Calculated properties

Compound & Space group & Case & Functional & Remark & Result \\
\hline
GeHfO3 & Amm2 & at 6 GPa & PBE & - & d$_{max}$ from O to its first coordination shell 2.047 Å; dilatation ΔV/V -4.355 % \\
ordered In$_{0.5}$Al$_{0.5}$N & No. 156 & uniaxial strain ε = +0.75% along [0001] & PBEsol & without LO-TO splitting & highest Γ-point phonon frequency 700 cm-1 \\